First-principles data

Formula	Symmetry	Functional	Density of states within about 0.4 eV of the Fermi energy [states/eV per atom]
Sr<sub>2</sub>YScPd<sub>4</sub>Zn<sub>4</sub>	C2/m	r2SCAN+rVV10+SOC	0.578